First-principles data

HSE06 gives Se-As-Sb glass (24 at.% As and 11.5 at.% Sb, balance Se) (remark: a learned potential made the glass) a computed gap without tail states of 1.98 eV.
r2SCAN with HSE06's shift gives amorphous Sn63Zn18In14Ga5 oxide (remark: a learned potential made the glass) a refractive index at 633 nm of 2.078.
r2SCAN with HSE06's shift gives Te-In glass (11 at.% In, balance Te) (remark: a learned potential made the glass) a refractive index at 1550 nm of 4.635.
r2SCAN+rVV10 predicts that Se-Ge-Te glass (31 at.% Ge and 9 at.% Te, balance Se) (remark: a learned potential made the glass) has a density of 4.341 g/cm³, a Young's modulus of 16.4 GPa, a mean coordination of 2.63, a mean bond length of 2.412 Å and a formation energy of -0.162 eV/atom.
r²SCAN gives Hf29.7Al6.5Sr1.9O44N18 glass (remark: a learned potential made the glass) a static dielectric constant of 20.9.
r2SCAN+D3 predicts that amorphous As40Se45S15 (remark: a learned potential made the glass) has a computed gap without tail states of 1.76 eV.
r2SCAN with HSE06's shift predicts that aluminum germanium zirconium oxide glass (Al0.69Ge0.2Zr0.11O1.655) (remark: a learned potential made the glass) has a computed Tauc gap of 5.49 eV and a refractive index at 633 nm of 1.771.
r2SCAN with HSE06's shift predicts that aluminum silicon niobium tantalum oxide glass (Al0.52Si0.27Nb0.13Ta0.08O1.845) (remark: a learned potential made the glass) has a computed Tauc gap of 4.61 eV and a refractive index at 633 nm of 1.729.
r2SCAN with HSE06's shift gives amorphous Ti70Al30 oxide (remark: a learned potential made the glass) a computed Tauc gap of 4.09 eV and a refractive index at 633 nm of 2.208.
r2SCAN+rVV10 predicts that (Hf0.1Te0.9)O2 glass (remark: a learned potential made the glass) has a density of 5.851 g/cm³, a Young's modulus of 49.5 GPa, a mean coordination of the cations of 4.17, a mean bond length of 1.975 Å and a formation energy of -1.36 eV/atom.
r2SCAN+rVV10 gives tin germanium gallium oxide glass (Sn0.73Ge0.16Ga0.11O1.945) (remark: a learned potential made the glass) a density of 6.169 g/cm³, a Young's modulus of 118 GPa, a mean coordination of the cations of 5.60, a mean bond length of 2.021 Å and a formation energy of -1.75 eV/atom.
r2SCAN+rVV10 predicts that amorphous (SnO2)0.598(ZrO2)0.227(HfO2)0.144(In2O3)0.031 (remark: a learned potential made the glass) has a density of 6.761 g/cm³, a Young's modulus of 146 GPa, a mean coordination of the cations of 6.09, a mean bond length of 2.093 Å and a formation energy of -2.46 eV/atom.
r2SCAN with HSE06's shift gives amorphous Ge20Si14Se42Te24 (remark: a learned potential made the glass) a refractive index at 1550 nm of 2.889.
r2SCAN with HSE06's shift predicts that Si0.425N0.575:H glass (27 at.% H, 2.203 g/cc) (remark: a learned potential made the glass; this method failed a lab check: refractive index) has a refractive index at 633 nm of 1.881.
r2SCAN with HSE06's shift predicts that silicon calcium phosphorus oxide glass (Si0.51Ca0.31P0.18O1.78) (remark: a learned potential made the glass) has a computed Tauc gap of 6.99 eV and a refractive index at 633 nm of 1.561.
r2SCAN+rVV10 gives zirconium niobium hafnium oxide glass (Zr0.38Nb0.33Hf0.29O2.165) (remark: a learned potential made the glass) a density of 6.236 g/cm³, a Young's modulus of 119 GPa, a mean coordination of the cations of 6.29, a mean bond length of 2.077 Å and a formation energy of -3.39 eV/atom.
HSE06 predicts that silicon lanthanum titanium oxide glass (Si0.69La0.25Ti0.06O1.875) (remark: a learned potential made the glass) has a computed gap with tail states of 5.41 eV.
r²SCAN predicts that amorphous La83Hf17 oxide (remark: a learned potential made the glass) has a static dielectric constant of 26.5.
r²SCAN predicts that amorphous Si76Mg24 oxynitride with 38% N (remark: a learned potential made the glass) has a static dielectric constant of 7.55.
r2SCAN with HSE06's shift gives aluminum silicon barium germanium oxide glass (Al0.29Si0.28Ba0.22Ge0.21O1.635) (remark: a learned potential made the glass) a computed Tauc gap of 5.52 eV and a refractive index at 633 nm of 1.622.
r2SCAN with HSE06's shift predicts that silicon aluminum zirconium oxide glass (Si0.52Al0.25Zr0.23O1.875) (remark: a learned potential made the glass) has a computed Tauc gap of 5.68 eV and a refractive index at 633 nm of 1.653.
r2SCAN+rVV10 predicts that Se-As-Ge glass (23 at.% As and 11 at.% Ge, balance Se) (remark: a learned potential made the glass) has a density of 4.310 g/cm³, a Young's modulus of 13.9 GPa, a mean coordination of 2.45, a mean bond length of 2.404 Å and a formation energy of -0.0832 eV/atom.
r²SCAN gives indium germanium aluminum oxide glass (In0.59Ge0.3Al0.11O1.65) (remark: a learned potential made the glass) a static dielectric constant of 13.8.
r2SCAN+rVV10 gives Hf-Y-O glass (cation ratio Hf:Y = 78:22) (remark: a learned potential made the glass) a density of 8.503 g/cm³, a Young's modulus of 134 GPa, a mean coordination of the cations of 6.37, a mean bond length of 2.155 Å and a formation energy of -3.77 eV/atom.
r2SCAN with HSE06's shift predicts that amorphous Ge41Te59 (remark: a learned potential made the glass; this method failed a lab check: Tauc gap, between like materials) has a computed Tauc gap of 0.403 eV.
r²SCAN gives titanium zinc niobium oxide glass (Ti0.58Zn0.31Nb0.11O1.745) (remark: a learned potential made the glass) a static dielectric constant of 31.5.
r²SCAN gives hafnium silicon zirconium aluminum oxide glass (Hf0.48Si0.25Zr0.17Al0.1O1.95) (remark: a learned potential made the glass) a static dielectric constant of 12.7.
r²SCAN predicts that amorphous Hf78Al12Si10 oxide (remark: a learned potential made the glass) has a static dielectric constant of 16.7.
r²SCAN gives indium gallium tin zinc oxide glass (In0.5Ga0.23Sn0.18Zn0.09O1.545) (remark: a learned potential made the glass) a static dielectric constant of 16.2.
r2SCAN with HSE06's shift predicts that silicon phosphorus boron oxide glass (Si0.56P0.24B0.2O2.02) (remark: a learned potential made the glass) has a computed Tauc gap of 7.92 eV and a refractive index at 633 nm of 1.486.
r2SCAN with HSE06's shift gives Si-Se-Ge glass (36 at.% Se and 28 at.% Ge, balance Si) (remark: a learned potential made the glass; this method failed a lab check: Tauc gap, between like materials) a computed Tauc gap of 1.20 eV.
r²SCAN predicts that amorphous Al40Zr38Hf22 oxide (remark: a learned potential made the glass) has a static dielectric constant of 16.0.